Formula  Case  Functional  Remark  Result
S-site-doped 2H-WS₂ (P63/mmc) with an atomic ratio P/(S + P) of 1% (3.7×10²⁰ cm⁻³)  bulk layered crystal, periodic array of neutral dopants, at the undoped r2SCAN+rVV10 lattice, no spin-orbit coupling  LAK on r2SCAN+rVV10 geometries  not checked against measurements  hole–dopant scattering potential (rms matrix element × cell volume) for states 0.46 Å⁻¹ apart and 0.34 eV from the band edge 130 eV Å³
Ga-doped SiGe (F-43m, 2.2×10²⁰ cm⁻³, 0.926% of Si sites substituted)  ordered alloy, periodic array of neutral dopants, at the undoped r2SCAN lattice, no spin-orbit coupling  TASK on r2SCAN geometries  not checked against measurements  hole–dopant scattering potential (rms matrix element × cell volume) for states 0.38 Å⁻¹ apart and 0.14 eV from the band edge 100 eV Å³
4H-SiC (P63mc) with Ga on 1.56% of the Si sites (7.6×10²⁰ cm⁻³)  periodic array of neutral dopants, site beside 4 C (hexagonal), at the undoped r2SCAN lattice, site symmetry 3m, no spin-orbit coupling  DFT (r2SCAN)  not checked against measurements; another form is close in energy, and other methods may prefer it  hole–dopant scattering potential (rms matrix element × cell volume) for states 0.59 Å⁻¹ apart and 0.14 eV from the band edge 100 eV Å³
Be-substituted GaN (P63mc, Ga-site dopant fraction 2.78%, dopant concentration 1.2×10²¹ cm⁻³)  periodic array of neutral dopants, at the undoped r2SCAN lattice, no spin-orbit coupling  HSE06 on r2SCAN geometries  not checked against measurements  hole–dopant scattering potential (rms matrix element × cell volume) for states 0.61 Å⁻¹ apart and 0.17 eV from the band edge 29 eV Å³
SiGe (F-43m) at 6.25% Tl occupancy of the Ge site (1.5×10²¹ Tl atoms per cm³)  ordered alloy, periodic array of neutral dopants, at the undoped r2SCAN lattice, no spin-orbit coupling  LAK on r2SCAN geometries  not checked against measurements  hole–dopant scattering potential (rms matrix element × cell volume) for states 0.80 Å⁻¹ apart and 0.36 eV from the band edge 160 eV Å³
Cd-doped GaAs (F-43m, 6.9×10²⁰ cm⁻³, 3.12% of Ga sites substituted)  periodic array of neutral dopants, at the undoped r2SCAN lattice, no spin-orbit coupling  DFT (r2SCAN)  not checked against measurements  hole–dopant scattering potential (rms matrix element × cell volume) for states 0.55 Å⁻¹ apart and 0.27 eV from the band edge 77 eV Å³
Si-doped InP (F-43m, 6.1×10²⁰ cm⁻³, 3.12% of P sites substituted)  periodic array of neutral dopants, at the undoped r2SCAN+rVV10 lattice, no spin-orbit coupling  DFT (r2SCAN)  not checked against measurements  hole–dopant scattering potential (rms matrix element × cell volume) for states 0.53 Å⁻¹ apart and 0.23 eV from the band edge 100 eV Å³
Mg-doped GaAs (F-43m, 3.4×10²⁰ cm⁻³, 1.56% of Ga sites substituted)  periodic array of neutral dopants, at the undoped r2SCAN lattice, no spin-orbit coupling  TASK on r2SCAN geometries  not checked against measurements  hole–dopant scattering potential (rms matrix element × cell volume) for states 0.48 Å⁻¹ apart and 0.20 eV from the band edge 32 eV Å³